First-principles data

HSE06 gives Al5As4In2P3 in R3m (pressure: 2 GPa) a calculated band gap of 1.4 eV.